When the (11-20) surface of Cd2SeTe [P3m1] (4.4 Å film) is calculated with LDA, the surface energy is 0.34 J/m2.
When the gamma-Nb4N3(1 0 0) surface (thickness t = 6.5 Å) is calculated with GGA-PBEsol, the surface energy is 1.94 J/m2.
We ran GGA-PBE on the In5P3Sb2(11-20) surface [R3m] (thickness t = 6.5 Å) (remark: doubtful: it includes the strain energy of another functional's geometry) and found that its surface energy is 0.43 J/m2.
When the Ge3C(11-20) surface [P-6m2] (thickness t = 3.6 Å) is calculated with MACE-MPA-0 (machine-learned potential), the surface energy is 0.24 J/m2.
We ran MACE-MPA-0+D3(BJ) (machine-learned potential) on the orthorhombic lanthanum scandate(0 0 1) surface [Pnma] (thickness t = 8.5 Å) and found that its surface energy is 1.47 J/m2.
We ran r²SCAN+D4 on the HgZnSSe(11-20) surface [P3m1] (thickness t = 8.1 Å) (remark: doubtful: it includes the strain energy of another functional's geometry) and found that its surface energy is 0.29 J/m2.
We ran TPSS on the NaCl-type sodium iodide(0 0 1) surface (thickness t = 12.8 Å) (remark: doubtful: it includes the strain energy of another functional's geometry) and found that its surface energy is 0.07 J/m2.
We ran GGA-PBEsol on the (11-20) surface of 2H-CuScO2 [P63/mmc] (6.4 Å film) and found that its surface energy is 1.05 J/m2.